- SrLiSeF in P4/nmm: r2SCAN-L ΔE_f -2.62 eV per atom
- Mg₂ScCd in I4/mmm: r²SCAN ΔE_f -0.16 eV per atom
- Pd₂AgCu₃ in Fddd: MACE-MPA-0 (machine-learned potential) ΔE_f -0.06 eV per atom
- SbGa3P4 in P3m1: vdW-DF (remark: doubtful: it includes the strain energy of another functional's geometry) ΔE_f -0.13 eV per atom
- Sr2IrPt in R3m: GGA-PBEsol ΔE_f -0.40 eV per atom
- Nb2W3 in R-3m: RPA@r2SCAN ΔE_f -0.05 eV per atom
- HfZr2Pt4Bi4 in Ama2: MACE-MPA-0+D3(BJ) (machine-learned potential) ΔE_f -0.58 eV per atom
- VSn₃S₄Te₄ in C2: MACE-MPA-0 (machine-learned potential) ΔE_f -0.34 eV per atom
- Ag₂CuPbSe₄ in I4̄: GGA-PBEsol ΔE_f -0.11 eV per atom
- cubic zirconium oxide: HSE ΔE_f -3.60 eV per atom; vs lab value: ZrO2 (monoclinic, P21/c): formation enthalpy -261.5 kcal/mol (298 K)
- IrHgO₄ in P2/m: GGA-PBEsol ΔE_f -0.40 eV per atom
- CaPd2Sn2 in I4/mmm: PET-OMat-S (machine-learned potential) ΔE_f -0.64 eV per atom
- Cs₆GaBAs₄ in C2: r²SCAN ΔE_f -0.56 eV per atom
- ordered Hg₀.₄Cd₀.₆Te in R3m: vdW-DF3-opt1 (remark: doubtful: it includes the strain energy of another functional's geometry) ΔE_f -0.24 eV per atom
- K₂Li₂CuPdS₄ in Cm: r2SCAN+D3(BJ) (remark: doubtful: it includes the strain energy of another functional's geometry) ΔE_f -1.01 eV per atom
- K₂PbSnGeS₄ in Cm: r²SCAN ΔE_f -0.80 eV per atom
- Li₃AuI₄ in Amm2: PET-OMat-S (machine-learned potential) ΔE_f -1.01 eV per atom
- Ti₆RhPd in Pm3̄: HSE ΔE_f -0.40 eV per atom
- ScPtCuGa in F4̄3m: RPA@r2SCAN ΔE_f -0.73 eV per atom
- Rh₂Ni₃ in Immm: GGA-PBEsol ΔE_f 0.06 eV per atom
- ordered In₀.₁₂₅Ga₀.₃₇₅Al₀.₅P in R3m: MACE-MPA-0+D3(BJ) (machine-learned potential) ΔE_f -0.45 eV per atom
- KBaP in F4̄3m: LDA ΔE_f -0.79 eV per atom
- TiMo₄Ge₃ in I4/mmm: GGA-PBEsol ΔE_f -0.07 eV per atom
- MgIr2N6 in Cmmm: MACE-MPA-0 (machine-learned potential) ΔE_f 0.89 eV per atom